1. calcium gluconate (C12H22CaO14) [C2, monoclinic]: r2SCAN+rVV10 electron effective mass along the b axis 3.4 m_e, effective electron mass at 4° to the c direction 5.0 m_e, conduction-band effective mass 4° off the bc-plane normal 27 m_e
2. Ti3SeBr4Cl3 [P3]: r2SCAN+U+rVV10 effective mass of electrons in the (001) plane 8.7 m_e, electron effective mass along [001] 49 m_e